DFT results

## ThGe(100) [Fm-3m] grown on TiO<sub>2</sub>(100) [P4<sub>2</sub>/mnm]
r2SCAN+rVV10 results
shortest film–substrate distance: 2.29 Å
interfacial dipole: -1.62 eV

## Ta(110) [Im-3m] grown on ZrO<sub>2</sub>(110) [Fm-3m], coincidence cell 3
r2SCAN+rVV10 results
shortest film–substrate distance: 1.96 Å
interfacial dipole: 2.36 eV

## Ccce AuSn4(110) on Fm-3m BaSe(100), fit 2
r2SCAN+rVV10 results
shortest film–substrate distance: 2.87 Å
interfacial dipole: 1.49 eV

## Ta<sub>2</sub>C(10-10) [P-3m1] grown on HfO<sub>2</sub>(010) [Pbca]
r2SCAN+rVV10 results
shortest film–substrate distance: 1.56 Å
interfacial dipole: 1.28 eV

## Pb(110) [Fm-3m] grown on Ag<sub>2</sub>GeS<sub>3</sub>(100) [Cmc2<sub>1</sub>]
r2SCAN+rVV10 results
shortest film–substrate distance: 2.92 Å
interfacial dipole: -0.907 eV

## Fm-3m Th(111) on R-3m Bi2Te2Se(0001)
r2SCAN+rVV10 results
shortest film–substrate distance: 2.99 Å
interfacial dipole: -0.723 eV

## Ag(100) [Fm-3m] grown on ScN(100) [Fm-3m]
r2SCAN+rVV10 results
shortest film–substrate distance: 2.47 Å
interfacial dipole: 1.09 eV

## Co(0001) [P6<sub>3</sub>/mmc] grown on Al<sub>5</sub>C<sub>3</sub>N(0001) [P6<sub>3</sub>/mmc]
r2SCAN+rVV10 results
shortest film–substrate distance: 2.24 Å
interfacial dipole: 1.79 eV